Computed values

Crystal  Case  Theory  Result
gaseous Al(OH)(Me-amd)2⁺  doublet, cation of: bis(N,N'-dimethylacetamidinato)(hydroxo)aluminium  ωB97X-D3(BJ)  Al–O distance 1.708 Å; shortest Al–N bond length (central atom to ligand) 1.886 Å; largest Al–N separation between centre and ligand 2.118 Å; narrowest N–Al–N angle 62 degrees; largest angle subtended at Al by two N atoms 154 degrees; minimum bond angle θ(N–Al–O) 90 degrees
intermediate of the gas-phase ligand exchange Ru(acac)2(CO)2 + AlCl3 → Ru(acac)Cl(CO)2 + Al(acac)Cl2  singlet, with both the old and the new bonds; acac: acetylacetonate  ωB97X-D3(BJ)  Al-O internuclear distance for the bond formed in going from reactants to products 1.90 Å; bond order (Mayer) of the Al–O bond formed on going from reactants to products 1.11
gas-phase TaH3(CH3O)2···AlH3 adduct formed prior to ligand exchange to TaH4(CH3O) and AlH2(CH3O)  singlet state  ωB97X-D3(BJ)  Al-O internuclear distance for the bond formed in going from reactants to products 4.14 Å; bond order (Mayer) of the Al–O bond formed on going from reactants to products 0.00